When AgGaOTe (R3m) is calculated with PBE, the density of states within about 0.2 eV of the Fermi level is 0.303 states/eV per atom.